Calculated properties

| Crystal | Symmetry | Case | Theory | Result |
|---|---|---|---|---|
| Ir7Sn4B3 | P63/m | (21-30) surface | DFT-r2SCAN | surface energy per unit area 1.64 J m-2 |
| ZnHgSiS₄ | I-4 | - | DFT-HSE06 | calculated band gap Eg 2.86 eV |
| NbOCl2 | Immm | no spin | DFT-r2SCAN | volume 22.7 Å³/atom |
| Mo₃₁SiS₆₄ | P-6m2 | - | DFT-HSE06 | calculated E_gap with SO coupling 0.42 eV |